Simulation summary

Calculations on Cu2MgSnSSe3 (Cm) with MACE-MPA-0 (machine-learned potential) yield a formation energy of -0.54 eV per atom.

With DFT (PBEsol), we obtain for Ti3TaRu4 (P4/mmm) a formation energy of -0.65 eV per atom.